Computed values

gaseous ZnC10H22N4, the monomer of Zn2(C5H11N2)4 (C5H11N2 has SMILES C=C(C)[N-]N(C)C), from the crystal with space group P21, 2 formula units per primitive cell
functional: rev-vdW-DF2
dipole moment μ: 1.41 D